## wurtzite Al₀.₇₅Sc₀.₂₅N with 8.33% Ga on the cation sublattice, stress-free, one quasi-random Al32Sc12Ga4N48 cell
LDA results
static permittivity perpendicular to c (at fixed strain): 9.54
static permittivity along c (at fixed strain): 12.51

## wurtzite GaN alloyed with Ca and Ta at 8.33% and 4.17% of the cation sites, respectively, stress-free, one quasi-random Ga42Ca4Ta2N48 cell
r2SCAN+rVV10 results
remark: not checked against measurements
static permittivity perpendicular to c (at fixed strain): 10.21
static permittivity along c (at fixed strain): 11.36

## wurtzite GaN with 25% Sc on the cation sublattice, (0001) film at +2% biaxial strain, one quasi-random Ga36Sc12N48 cell
r2SCAN results
remark: not checked against measurements
static permittivity perpendicular to c (at fixed strain): 11.01
static permittivity along c (at fixed strain): 13.71

## wurtzite AlN with Ca on 16.7% of the cation sites and Zr on 16.7% of the cation sites, (0001) film at 0% biaxial strain, one quasi-random Al32Ca8Zr8N48 cell
r2SCAN results
remark: not checked against measurements
static permittivity perpendicular to c (at fixed strain): 10.25
static permittivity along c (at fixed strain): 13.72

## wurtzite GaN alloyed with Mg and Zr at 16.7% and 16.7% of the cation sites, respectively, stress-free, one quasi-random Ga32Mg8Zr8N48 cell
HSE06 results
remark: not checked against measurements
static permittivity perpendicular to c (at fixed strain): 10.40
static permittivity along c (at fixed strain): 13.20

## wurtzite Al0.75Sc0.25N with Zn on 4.17% of the cation sites and Zr on 4.17% of the cation sites, stress-free, one quasi-random Al32Sc12Zr2Zn2N48 cell
r2SCAN+rVV10 results
static permittivity perpendicular to c (at fixed strain): 9.57
static permittivity along c (at fixed strain): 12.95

## wurtzite ZnO with 50% Mg on the cation sublattice, (0001) film at +3% biaxial strain, one quasi-random Zn24Mg24O48 cell
r2SCAN+rVV10 results
remark: not checked against measurements
static permittivity perpendicular to c (at fixed strain): 6.94
static permittivity along c (at fixed strain): 9.61

## wurtzite GaN with O on 6.25% of the anion sites and compensating vacancies on 2.08% of the cation sites, stress-free, Ga47N45O3 cell
LDA results
remark: not checked against measurements
static permittivity perpendicular to c (at fixed strain): 9.52
static permittivity along c (at fixed strain): 10.68

## wurtzite GaN with Sc on 50% of the cation sites, with the dopants filling adjacent basal planes in turn, stress-free, Ga24Sc24N48 cell
LDA results
remark: not checked against measurements
static permittivity perpendicular to c (at fixed strain): 11.69
static permittivity along c (at fixed strain): 13.04

## wurtzite GaN with 8.33% In on the cation sublattice, (0001) film at +3% biaxial strain, one quasi-random Ga44In4N48 cell
r2SCAN+rVV10 results
remark: not checked against measurements
static permittivity perpendicular to c (at fixed strain): 10.90
static permittivity along c (at fixed strain): 11.30

## wurtzite AlN with 16.7% B on the cation sublattice, stress-free, one quasi-random Al40B8N48 cell
r2SCAN+rVV10 results
static permittivity perpendicular to c (at fixed strain): 8.67
static permittivity along c (at fixed strain): 10.05

## wurtzite GaN alloyed with Zn and Nb at 25% and 12.5% of the cation sites, respectively, stress-free, one quasi-random Ga30Zn12Nb6N48 cell
LDA results
remark: not checked against measurements
static permittivity perpendicular to c (at fixed strain): 11.99
static permittivity along c (at fixed strain): 14.50

## Si-doped wurtzite Al₀.₆₇Sc₀.₃₃N with Si on 6.25% of cation sites and charge-compensating vacancies on 2.08% of cation sites, stress-free, one quasi-random Al28Sc16Si3N48 cell
r2SCAN+rVV10 results
static permittivity perpendicular to c (at fixed strain): 9.72
static permittivity along c (at fixed strain): 13.17

## wurtzite AlN alloyed with Mg and Ti at 8.33% and 8.33% of the cation sites, respectively, (0001) film at +1% biaxial strain, one quasi-random Al40Mg4Ti4N48 cell
PBEsol results
remark: not checked against measurements
static permittivity perpendicular to c (at fixed strain): 9.31
static permittivity along c (at fixed strain): 12.21

## wurtzite Al0.75Sc0.25N with Ca on 8.33% of the cation sites and Zr on 8.33% of the cation sites, stress-free, one quasi-random Al28Sc12Zr4Ca4N48 cell
r2SCAN results
static permittivity perpendicular to c (at fixed strain): 10.15
static permittivity along c (at fixed strain): 14.55

## wurtzite Al0.67Sc0.33N with Mg on 6.25% of the cation sites and compensating vacancies on 2.08% of the N sites, stress-free, one quasi-random Al29Sc16Mg3N47 cell
r2SCAN results
static permittivity perpendicular to c (at fixed strain): 9.61
static permittivity along c (at fixed strain): 13.33

## wurtzite GaN with Sc on 16.7% of the cation sites, with the dopants filling whole columns along c, stress-free, Ga40Sc8N48 cell
LDA results
remark: not checked against measurements
static permittivity perpendicular to c (at fixed strain): 10.38
static permittivity along c (at fixed strain): 11.85

## wurtzite Al0.67Sc0.33N with Si on 2.08% of the cation sites and C on 2.08% of the anion sites, stress-free, one quasi-random Al31Sc16SiCN47 cell
PBEsol results
static permittivity perpendicular to c (at fixed strain): 10.11
static permittivity along c (at fixed strain): 14.42

## wurtzite Al₀.₇₅Sc₀.₂₅N alloyed with Mg and Zr at 4.17% and 4.17% of the cation sites, respectively, stress-free, one quasi-random Al32Sc12Zr2Mg2N48 cell
LDA results
static permittivity perpendicular to c (at fixed strain): 9.78
static permittivity along c (at fixed strain): 13.63

## wurtzite GaN with 4.17% Yb on the cation sublattice, stress-free, one quasi-random Ga46Yb2N48 cell
r2SCAN results
remark: not checked against measurements
static permittivity perpendicular to c (at fixed strain): 9.78
static permittivity along c (at fixed strain): 10.89

## wurtzite AlN with Si on 8.33% of the cation sites and C on 8.33% of the anion sites, stress-free, one quasi-random Al44Si4C4N44 cell
HSE06 results
static permittivity perpendicular to c (at fixed strain): 8.04
static permittivity along c (at fixed strain): 9.64

## wurtzite AlN with 16.7% Gd on the cation sublattice, (0001) film at -1% biaxial strain, one quasi-random Al40Gd8N48 cell
LDA results
remark: not checked against measurements
static permittivity perpendicular to c (at fixed strain): 9.68
static permittivity along c (at fixed strain): 11.59

## column-ordered wurtzite AlN with dopants occupying complete c-axis columns (Mg on 12.5% and Hf on 12.5% of all cation sites), stress-free, Al36Mg6Hf6N48 cell
r2SCAN results
static permittivity perpendicular to c (at fixed strain): 8.48
static permittivity along c (at fixed strain): 11.83

## AlN (wurtzite), (0001) film at +1% biaxial strain
r2SCAN results
remark: not checked against measurements
static permittivity perpendicular to c (at fixed strain): 7.94
static permittivity along c (at fixed strain): 9.35

## wz-AlN with O impurities on 6.25% of anion lattice sites, compensated by vacancies on 2.08% of cation lattice sites, (0001) film at +1% biaxial strain, Al47N45O3 cell
r2SCAN+rVV10 results
remark: not checked against measurements
static permittivity perpendicular to c (at fixed strain): 7.71
static permittivity along c (at fixed strain): 9.45

## wurtzite AlN with 33.3% Yb on the cation sublattice, stress-free, one quasi-random Al32Yb16N48 cell
LDA results
static permittivity perpendicular to c (at fixed strain): 9.77
static permittivity along c (at fixed strain): 12.93

## wurtzite AlN with Lu on 50% of the cation sites, stress-free, one quasi-random Al24Lu24N48 cell
LDA results
static permittivity perpendicular to c (at fixed strain): 10.32
static permittivity along c (at fixed strain): 14.63

## wurtzite GaN alloyed with Mg and Ti at 16.7% and 16.7% of the cation sites, respectively, stress-free, one quasi-random Ga32Mg8Ti8N48 cell
PBEsol results
remark: not checked against measurements
static permittivity perpendicular to c (at fixed strain): 11.51
static permittivity along c (at fixed strain): 13.41

## wurtzite AlN with 8.33% La on the cation sublattice, (0001) film at -2% biaxial strain, one quasi-random Al44La4N48 cell
r2SCAN+rVV10 results
remark: not checked against measurements
static permittivity perpendicular to c (at fixed strain): 9.17
static permittivity along c (at fixed strain): 11.02

## wurtzite AlN alloyed with In and Y at 8.33% and 8.33% of the cation sites, respectively, stress-free, one quasi-random Al40In4Y4N48 cell
r2SCAN results
static permittivity perpendicular to c (at fixed strain): 8.82
static permittivity along c (at fixed strain): 10.48

## wurtzite AlN alloyed with B and Y at 16.7% and 16.7% of the cation sites, respectively, stress-free, one quasi-random Al32B8Y8N48 cell
LDA results
static permittivity perpendicular to c (at fixed strain): 11.36
static permittivity along c (at fixed strain): 13.79

## wurtzite AlN alloyed with Sr and Zr at 25% and 25% of the cation sites, respectively, stress-free, one quasi-random Al24Sr12Zr12N48 cell
r2SCAN results
static permittivity perpendicular to c (at fixed strain): 12.80
static permittivity along c (at fixed strain): 15.98